Simulation summary

Co4PtNi4 intermetallic (space group I4/mmm, No. 139), (110) facet, thickness t = 10.6 Å
functional: r2SCAN meta-GGA
remark: doubtful: the run may have ended in a false, metastable or unconverged electronic or spin state
average DOS within approximately ±0.2 eV of the Fermi level: 0.833 states/eV per atom
spin polarization ratio near the Fermi energy: -62.78 %

La5NS4 (space group I4/mmm), (110) surface, 11.5 Å film
functional: r2SCAN meta-GGA
average DOS within approximately ±0.2 eV of the Fermi level: 0.479 states/eV per atom

Zr2PdH2 (space group I4/mmm), (100) surface, 9.5 Å film
functional: HSE12s+SOC
average DOS within approximately ±0.2 eV of the Fermi level: 0.648 states/eV per atom

lanthanum cobalt nitride La6Co2N (space group C2/m, No. 12), (110) facet, thickness t = 11.2 Å
functional: r²SCAN+rVV10+SOC
average DOS within approximately ±0.2 eV of the Fermi level: 0.955 states/eV per atom